reaction of Si(NH2)2F-NHSiH3 (SiN cluster model) with liquid water to break the Si-N bond, 2 further explicit waters, in pure water, associative path by ωB97M-V/SMD//B3LYP-D4 (remark: this method missed its lab check) -> electronic energy of the adduct (third intermediate) referenced to the infinitely separated reactants -30.6 kJ mol⁻¹, electronic energy of the fourth transition state (hydrogen transfer) relative to the isolated reactants -29.4 kJ mol⁻¹, E(adduct INT4) − E(separated reactants) -53.0 kJ mol⁻¹, electronic energy of the 5th TS (Si-N bond breaks) minus the sum of the electronic energies of the isolated reactants -34.4 kJ mol⁻¹, electronic energy of the product complex relative to the isolated reactants -142.2 kJ mol⁻¹
aqueous cleavage of the B-O bond of B(OH)2-OSi(OH)3 (a cluster model of borosilicate glass) by HF with acetic acid, 3 further explicit waters, etchant at 1 mol/L, its parts already together, associative path by ωB97M-V/SMD//B3LYP-D4 (remark: this method missed its lab check) -> electronic energy of the adduct (third intermediate) referenced to the infinitely separated reactants -44.8 kJ mol⁻¹, electronic energy of the fourth transition structure (breaking of the B–O bond) measured from the reactants at infinite separation -39.0 kJ mol⁻¹, electronic energy of the product complex relative to the isolated reactants -54.5 kJ mol⁻¹
Si–N bond cleavage by HF together with H3O⁺ in the silicon nitride cluster model Si(NH2)F2-NHSiH3 in aqueous solution, 3 further explicit waters, etchant at 1 mol/L, its parts already together, associative path by ωB97M-V/SMD//B3LYP-D4 (remark: this method missed its lab check) -> electronic energy of the adduct (third intermediate) referenced to the infinitely separated reactants -129.9 kJ mol⁻¹, electronic energy of the fourth transition state relative to the separated reactants (Si-F forms and 2 H transfers) -111.9 kJ/mol, E(adduct INT4) − E(separated reactants) -184.8 kJ mol⁻¹, electronic energy of the 5th TS (Si-N bond breaks) minus the sum of the electronic energies of the isolated reactants -134.0 kJ mol⁻¹, electronic energy of the product complex relative to the isolated reactants -188.9 kJ mol⁻¹
aqueous cleavage of the Hf-O bond of Hf(OH)3-OZr(OH)3 (a cluster model of doped or mixed HfO2) by H2O2 (keeping its O-O bond), 3 further explicit waters, etchant at 1 mol/L, a path on which the metal first binds the new group by ωB97M-V/SMD//B3LYP-D4 (remark: this method missed its lab check; includes the metal's uptake of water; the metal may hold too few waters; forms with a further bridge, which can be much lower, were left out) -> electronic energy of the third intermediate relative to the separated reactants (with the bond whole and a new group other than water on the metal) -171.2 kJ/mol, electronic energy of the fourth transition state relative to the separated reactants (2 H transfers) -107.5 kJ/mol, electronic energy of the fourth intermediate relative to the separated reactants (with the bond whole and a new group other than water on the metal) -122.4 kJ/mol, electronic energy of the 5th TS (Hf-O bond breaks) minus the sum of the electronic energies of the isolated reactants -110.6 kJ mol⁻¹, electronic energy of the product complex relative to the isolated reactants -130.5 kJ mol⁻¹
reaction of the F⁻ anion with the silicon nitride model compound Si(OH)3-NH2 to break the Si–N bond under aqueous conditions, 4 further explicit waters, etchant at 1 mol/L, associative path by ωB97M-V/SMD//B3LYP-D4 (remark: this method missed its lab check) -> electronic energy of the adduct (third intermediate) referenced to the infinitely separated reactants -63.7 kJ mol⁻¹, electronic energy of the fourth transition structure (breaking of the Si–N bond) measured from the reactants at infinite separation -50.3 kJ mol⁻¹, electronic energy of the product complex relative to the isolated reactants -84.5 kJ mol⁻¹
aqueous cleavage of the Si-O bond of Si(OH)2-O in the ring Si(OH)2O(SiH2O)4 (a cluster model of SiO2) by HF with H3O⁺, 3 further explicit waters, etchant at 1 mol/L, its parts already together, associative path by ωB97M-V/SMD//B3LYP-D4 (remark: this method missed its lab check) -> electronic energy of the adduct (third intermediate) referenced to the infinitely separated reactants -41.4 kJ mol⁻¹, electronic energy of the fourth transition structure (breaking of the Si–O bond) measured from the reactants at infinite separation -32.8 kJ mol⁻¹, electronic energy of the product complex relative to the isolated reactants -63.6 kJ mol⁻¹
Si–N bond cleavage by HF together with H3O⁺ in the silicon nitride cluster model SiF3-NHSi(OH)3 in aqueous solution, 3 further explicit waters, etchant at 1 mol/L, its parts already together, associative path by ωB97M-V/SMD//B3LYP-D4 (remark: this method missed its lab check) -> electronic energy of the adduct (third intermediate) referenced to the infinitely separated reactants -128.9 kJ mol⁻¹, electronic energy of the fourth transition state relative to the separated reactants (Si-N breaks and H transfer) -73.0 kJ/mol, electronic energy of the product complex relative to the isolated reactants -136.5 kJ mol⁻¹
Si–O bond scission in aqueous Si(OH)F2-OSiH3, a molecular model of SiO2, by H2O with the aid of HF, 3 further explicit waters, etchant at 1 mol/L, associative path by ωB97M-V/SMD//B3LYP-D4 (remark: this method missed its lab check) -> electronic energy of the adduct (third intermediate) referenced to the infinitely separated reactants -19.2 kJ mol⁻¹, electronic energy of the fourth transition structure (breaking of the Si–O bond) measured from the reactants at infinite separation -14.7 kJ mol⁻¹, electronic energy of the product complex relative to the isolated reactants -28.0 kJ mol⁻¹
aqueous cleavage of the Si-O bond of SiF3-OH by OH⁻, 3 further explicit waters, etchant at 1 mol/L, associative path by ωB97M-V/SMD//B3LYP-D4 (remark: this method missed its lab check) -> electronic energy of the adduct (third intermediate) referenced to the infinitely separated reactants -126.5 kJ mol⁻¹, electronic energy of the fourth transition structure (breaking of the Si–O bond) measured from the reactants at infinite separation -121.4 kJ mol⁻¹, electronic energy of the product complex relative to the isolated reactants -154.2 kJ mol⁻¹
aqueous Ge-Si scission with HF2⁻ as the etching species (Ge(OH)2F-SiH3 cluster for SiGe), 3 further explicit waters, etchant at 1 mol/L, associative path by ωB97M-V/SMD//B3LYP-D4 (remark: this method missed its lab check) -> electronic energy of the third intermediate relative to the separated reactants (with the bond broken and a new group on the center) 71.7 kJ/mol, electronic energy of the fourth transition state relative to the separated reactants (2 H transfers) 84.0 kJ/mol, electronic energy of the product complex relative to the isolated reactants -89.6 kJ mol⁻¹
aqueous cleavage of the Si-O bond of Si(OH)2F-OSi(OH)3 (a cluster model of SiO2) by water (helped by NH4⁺), 3 further explicit waters, etchant at 1 mol/L, associative path by ωB97M-V/SMD//B3LYP-D4 (remark: this method missed its lab check) -> electronic energy of the adduct (third intermediate) referenced to the infinitely separated reactants -26.2 kJ mol⁻¹, electronic energy of the fourth transition structure (breaking of the Si–O bond) measured from the reactants at infinite separation -24.4 kJ mol⁻¹, electronic energy of the product complex relative to the isolated reactants -50.7 kJ mol⁻¹
scission of the Si-N bond of SiF3-NHSiH3 (a Si3N4 model cluster) by OH⁻ in aqueous solution, 3 further explicit waters, etchant at 1 mol/L, associative path by ωB97M-V/SMD//B3LYP-D4 (remark: this method missed its lab check) -> electronic energy of the adduct (third intermediate) referenced to the infinitely separated reactants -113.3 kJ mol⁻¹, electronic energy of the fourth transition structure (breaking of the Si–N bond) measured from the reactants at infinite separation -111.6 kJ mol⁻¹, electronic energy of the product complex relative to the isolated reactants -174.7 kJ mol⁻¹
aqueous Si-O scission with H2PO4⁻ as the etching species (Si(OSiH3)F2-OSiH3 cluster for SiO2), 3 further explicit waters, etchant at 1 mol/L, associative path by ωB97M-V/SMD//B3LYP-D4 (remark: this method missed its lab check) -> electronic energy of the adduct (third intermediate) referenced to the infinitely separated reactants -41.0 kJ mol⁻¹, electronic energy of the fourth transition state (hydrogen transfer) relative to the isolated reactants -37.4 kJ mol⁻¹, E(adduct INT4) − E(separated reactants) -42.1 kJ mol⁻¹, electronic energy of the 5th TS (Si-O bond breaks) minus the sum of the electronic energies of the isolated reactants -31.8 kJ mol⁻¹, electronic energy of the product complex relative to the isolated reactants -56.0 kJ mol⁻¹
Si(NH2)2F-NHSiH3 + NH4⁺/HF2⁻ reaction in water (Si–N cleavage, silicon nitride cluster model), 3 further explicit waters, etchant at 1 mol/L, its parts already together, associative path by ωB97M-V/SMD//B3LYP-D4 (remark: this method missed its lab check) -> electronic energy of the adduct (third intermediate) referenced to the infinitely separated reactants -152.9 kJ mol⁻¹, electronic energy of the fourth transition state (hydrogen transfer) relative to the isolated reactants -96.7 kJ mol⁻¹, E(adduct INT4) − E(separated reactants) -96.4 kJ mol⁻¹, electronic energy of the fifth transition state relative to the separated reactants (H transfer) -88.8 kJ/mol, ΔE_elec of the adduct Int5 relative to infinitely separated reactants -119.0 kJ mol⁻¹, electronic energy of the sixth transition state relative to the separated reactants (Si-N breaks) -83.4 kJ/mol
aqueous cleavage of the In-O bond of In(OH)2(H2O)-OZn(OH)(H2O)2 (a cluster model of an oxide of In, Ga, Zn or Sn, such as IGZO or ITO) by H2O2 (keeping its O-O bond), 3 further explicit waters, etchant at 1 mol/L, a path on which the metal first binds the new group by ωB97M-V/SMD//B3LYP-D4 (remark: this method missed its lab check; includes the metal's uptake of water; the metal may hold too few waters; forms with a further bridge, which can be much lower, were left out) -> electronic energy of the third intermediate relative to the separated reactants (with the bond whole and a new group other than water on the metal) -46.4 kJ/mol, electronic energy of the fourth transition structure (breaking of the In–O bond) measured from the reactants at infinite separation -31.7 kJ mol⁻¹, electronic energy of the product complex relative to the isolated reactants -54.9 kJ mol⁻¹
Si–O bond scission in aqueous Si(OSiH3)F2-OSiH3, a molecular model of SiO2, by H2O with the aid of H3PO4, 3 further explicit waters, etchant at 1 mol/L, associative path by ωB97M-V/SMD//B3LYP-D4 (remark: this method missed its lab check) -> electronic energy of the adduct (third intermediate) referenced to the infinitely separated reactants -12.5 kJ mol⁻¹, electronic energy of the fourth transition structure (breaking of the Si–O bond) measured from the reactants at infinite separation -18.3 kJ mol⁻¹, electronic energy of the product complex relative to the isolated reactants -32.9 kJ mol⁻¹
aqueous Hf-O scission with H2O2 as the etching species (no O-O cleavage, Hf(OH)3-OHf(OH)3 cluster for HfO2), 3 further explicit waters, etchant at 1 mol/L, a path on which the metal first binds the new group by ωB97M-V/SMD//B3LYP-D4 (remark: this method missed its lab check; includes the metal's uptake of water; the metal may hold too few waters; forms with a further bridge, which can be much lower, were left out) -> electronic energy of the third intermediate relative to the separated reactants (with the bond whole and a new group other than water on the metal) -177.7 kJ/mol, electronic energy of the fourth transition state relative to the separated reactants (2 H transfers) -115.6 kJ/mol, electronic energy of the fourth intermediate relative to the separated reactants (with the bond whole and a new group other than water on the metal) -128.0 kJ/mol, electronic energy of the 5th TS (Hf-O bond breaks) minus the sum of the electronic energies of the isolated reactants -117.8 kJ mol⁻¹, electronic energy of the product complex relative to the isolated reactants -118.6 kJ mol⁻¹
aqueous cleavage of the Si-O bond of SiF3-OAs(OH)2 (a cluster model of arsenic-doped oxide) by water (helped by H3PO4), 3 further explicit waters, etchant at 1 mol/L, associative path by ωB97M-V/SMD//B3LYP-D4 (remark: this method missed its lab check) -> electronic energy of the adduct (third intermediate) referenced to the infinitely separated reactants -41.1 kJ mol⁻¹, electronic energy of the fourth transition structure (breaking of the Si–O bond) measured from the reactants at infinite separation -35.0 kJ mol⁻¹, electronic energy of the product complex relative to the isolated reactants -40.7 kJ mol⁻¹
Si(NH2)2(OH)-NHSiH3 + NH4⁺/HF2⁻ reaction in water (Si–N cleavage, silicon nitride cluster model), 3 further explicit waters, etchant at 1 mol/L, its parts already together, associative path by ωB97M-V/SMD//B3LYP-D4 (remark: this method missed its lab check) -> electronic energy of the adduct (third intermediate) referenced to the infinitely separated reactants -127.8 kJ mol⁻¹, electronic energy of the fourth transition state (hydrogen transfer) relative to the isolated reactants -95.9 kJ mol⁻¹, E(adduct INT4) − E(separated reactants) -101.2 kJ mol⁻¹, electronic energy of the fifth transition state relative to the separated reactants (H transfer) -83.1 kJ/mol, ΔE_elec of the adduct Int5 relative to infinitely separated reactants -89.2 kJ mol⁻¹, electronic energy of the sixth transition state relative to the separated reactants (Si-N breaks) -77.2 kJ/mol
H3O⁺-assisted hydrolysis of GeCl3–OGeH3 (a cluster mimicking GeO2) at the Ge–O bond in water, 3 further explicit waters, etchant at 1 mol/L, associative path by ωB97M-V/SMD//B3LYP-D4 (remark: this method missed its lab check) -> electronic energy of the adduct (third intermediate) referenced to the infinitely separated reactants -26.6 kJ mol⁻¹, electronic energy of the fourth transition structure (breaking of the Ge–O bond) measured from the reactants at infinite separation -2.4 kJ mol⁻¹, electronic energy of the product complex relative to the isolated reactants -27.0 kJ mol⁻¹
acid hydrolysis of the Si–N bond in the silicon nitride cluster model Si(NH2)2F-NHSiH3 by H3O⁺ in aqueous solution, 3 further explicit waters, etchant at 1 mol/L, associative path by ωB97M-V/SMD//B3LYP-D4 (remark: this method missed its lab check) -> electronic energy of the adduct (third intermediate) referenced to the infinitely separated reactants -152.7 kJ mol⁻¹, electronic energy of the fourth transition state relative to the separated reactants (Si-O forms) -124.5 kJ/mol, E(adduct INT4) − E(separated reactants) -142.9 kJ mol⁻¹, electronic energy of the fifth transition state relative to the separated reactants (3 H transfers) -117.0 kJ/mol, ΔE_elec of the adduct Int5 relative to infinitely separated reactants -189.5 kJ mol⁻¹, electronic energy of the sixth transition state relative to the separated reactants (Si-N breaks) -156.1 kJ/mol
aqueous Zr-O scission with HF2⁻ as the etching species (ZrF3-OZr(OH)3 cluster for ZrO2), 3 further explicit waters, etchant at 1 mol/L, a path on which the metal first binds the new group by ωB97M-V/SMD//B3LYP-D4 (remark: this method missed its lab check; includes the metal's uptake of water; the metal may hold too few waters; forms with a further bridge, which can be much lower, were left out) -> electronic energy of the third intermediate relative to the separated reactants (with the bond whole and a new group other than water on the metal) -266.6 kJ/mol, electronic energy of the fourth transition structure (breaking of the Zr–O bond) measured from the reactants at infinite separation -215.9 kJ mol⁻¹, electronic energy of the product complex relative to the isolated reactants -244.5 kJ mol⁻¹
bond-cleaving attack of HF, accompanied by H3PO4, on the Si–N bond of the Si3N4 cluster model Si(OH)3-N(SiH3)2 in water, 3 further explicit waters, etchant at 1 mol/L, its parts already together, associative path by ωB97M-V/SMD//B3LYP-D4 (remark: this method missed its lab check) -> electronic energy of the adduct (third intermediate) referenced to the infinitely separated reactants -46.9 kJ mol⁻¹, electronic energy of the fourth transition state (hydrogen transfer) relative to the isolated reactants -38.1 kJ mol⁻¹, E(adduct INT4) − E(separated reactants) -75.1 kJ mol⁻¹, electronic energy of the 5th TS (Si-N bond breaks) minus the sum of the electronic energies of the isolated reactants -69.5 kJ mol⁻¹, electronic energy of the product complex relative to the isolated reactants -95.9 kJ mol⁻¹
the aqueous cleavage of the Si-N bond of Si(NH2)2(OH)-NHSiH3 (a cluster model of silicon nitride) by HF, 3 further explicit waters, etchant at 1 mol/L, associative path by ωB97M-V/SMD//B3LYP-D4 (remark: this method missed its lab check) -> electronic energy of the adduct (third intermediate) referenced to the infinitely separated reactants -124.7 kJ mol⁻¹, electronic energy of the fourth transition state relative to the separated reactants (Si-F forms) -88.0 kJ/mol, E(adduct INT4) − E(separated reactants) -138.0 kJ mol⁻¹, electronic energy of the fifth transition state relative to the separated reactants (H transfer) -96.1 kJ/mol, ΔE_elec of the adduct Int5 relative to infinitely separated reactants -104.4 kJ mol⁻¹, electronic energy of the sixth transition state relative to the separated reactants (H transfer) -86.0 kJ/mol
wet-etch step in which HF and H3O⁺ in water jointly break the Si-O bond of the SiO2 cluster model SiF3-OSi(OSiH3)3, 3 further explicit waters, etchant at 1 mol/L, its parts already together, associative path by ωB97M-V/SMD//B3LYP-D4 (remark: this method missed its lab check) -> electronic energy of the adduct (third intermediate) referenced to the infinitely separated reactants -76.3 kJ mol⁻¹, electronic energy of the fourth transition structure (breaking of the Si–O bond) measured from the reactants at infinite separation -42.7 kJ mol⁻¹, electronic energy of the product complex relative to the isolated reactants -51.2 kJ mol⁻¹
scission of the Si-N bond of SiF3-NH2 (a Si3N4 model cluster) by OH⁻ in aqueous solution, 3 further explicit waters, etchant at 1 mol/L, associative path by ωB97M-V/SMD//B3LYP-D4 (remark: this method missed its lab check) -> electronic energy of the adduct (third intermediate) referenced to the infinitely separated reactants -122.6 kJ mol⁻¹, electronic energy of the fourth transition state (hydrogen transfer) relative to the isolated reactants -118.1 kJ mol⁻¹, E(adduct INT4) − E(separated reactants) -136.4 kJ mol⁻¹, electronic energy of the 5th TS (Si-N bond breaks) minus the sum of the electronic energies of the isolated reactants -121.3 kJ mol⁻¹, electronic energy of the product complex relative to the isolated reactants -184.2 kJ mol⁻¹
cleavage of the Si–C bond in Si(OH)F2-CH3, a molecular model of low-k organosilicate glass, by the HF2⁻ ion in water, 3 further explicit waters, etchant at 1 mol/L, associative path by ωB97M-V/SMD//B3LYP-D4 (remark: this method missed its lab check) -> electronic energy of the adduct (third intermediate) referenced to the infinitely separated reactants -56.7 kJ mol⁻¹, electronic energy of the fourth transition state relative to the separated reactants (Si-C breaks and H transfer) 59.0 kJ/mol, electronic energy of the product complex relative to the isolated reactants -164.5 kJ mol⁻¹
aqueous Ta-O scission with H2O2 as the etching species (no O-O cleavage, TaO(OH)2-OTaO(OH)2 cluster for Ta2O5), 3 further explicit waters, etchant at 1 mol/L, a path on which the metal first binds the new group by ωB97M-V/SMD//B3LYP-D4 (remark: this method missed its lab check; includes the metal's uptake of water; the metal may hold too few waters; forms with a further bridge, which can be much lower, were left out) -> electronic energy of the third intermediate relative to the separated reactants (with the bond whole and a new group other than water on the metal) -173.8 kJ/mol, electronic energy of the fourth transition state relative to the separated reactants (2 H transfers) -112.3 kJ/mol, electronic energy of the fourth intermediate relative to the separated reactants (with the bond whole and a new group other than water on the metal) -172.3 kJ/mol, electronic energy of the 5th TS (Ta-O bond breaks) minus the sum of the electronic energies of the isolated reactants -105.7 kJ mol⁻¹, electronic energy of the product complex relative to the isolated reactants -128.3 kJ mol⁻¹
aqueous Ge-O scission with OH⁻ as the etching species (GeCl3-OGeH3 cluster for GeO2), 3 further explicit waters, etchant at 1 mol/L, associative path by ωB97M-V/SMD//B3LYP-D4 (remark: this method missed its lab check) -> electronic energy of the adduct (third intermediate) referenced to the infinitely separated reactants -137.0 kJ mol⁻¹, electronic energy of the fourth transition structure (breaking of the Ge–O bond) measured from the reactants at infinite separation -120.7 kJ mol⁻¹, electronic energy of the product complex relative to the isolated reactants -136.8 kJ mol⁻¹
the aqueous cleavage of the Si-N bond of Si(OH)3-NHCH3 (a cluster model of SiCN) by OH⁻, 3 further explicit waters, etchant at 1 mol/L, associative path by ωB97M-V/SMD//B3LYP-D4 (remark: this method missed its lab check) -> electronic energy of the adduct (third intermediate) referenced to the infinitely separated reactants -91.9 kJ mol⁻¹, electronic energy of the fourth transition structure (breaking of the Si–N bond) measured from the reactants at infinite separation -79.5 kJ mol⁻¹, electronic energy of the product complex relative to the isolated reactants -128.2 kJ mol⁻¹
H3O⁺-assisted hydrolysis of Ge(OH)3–OGe(OH)3 (a cluster mimicking GeO2) at the Ge–O bond in water, 3 further explicit waters, etchant at 1 mol/L, associative path by ωB97M-V/SMD//B3LYP-D4 (remark: this method missed its lab check; probably too high, as the hydronium must stay beside the bond) -> electronic energy of the adduct (third intermediate) referenced to the infinitely separated reactants -33.1 kJ mol⁻¹, electronic energy of the fourth transition structure (breaking of the Ge–O bond) measured from the reactants at infinite separation -26.3 kJ mol⁻¹, electronic energy of the product complex relative to the isolated reactants -46.4 kJ mol⁻¹
the aqueous cleavage of the Si-N bond of Si(NH2)2(OH)-NHSiH3 (a cluster model of silicon nitride) by water (helped by acetic acid), 3 further explicit waters, etchant at 1 mol/L, associative path by ωB97M-V/SMD//B3LYP-D4 (remark: this method missed its lab check) -> electronic energy of the adduct (third intermediate) referenced to the infinitely separated reactants -118.8 kJ mol⁻¹, electronic energy of the fourth transition state relative to the separated reactants (Si-O forms) -87.1 kJ/mol, E(adduct INT4) − E(separated reactants) -95.4 kJ mol⁻¹, electronic energy of the fifth transition state relative to the separated reactants (H transfer) -91.3 kJ/mol, ΔE_elec of the adduct Int5 relative to infinitely separated reactants -96.3 kJ mol⁻¹, electronic energy of the sixth transition state relative to the separated reactants (2 H transfers) -69.0 kJ/mol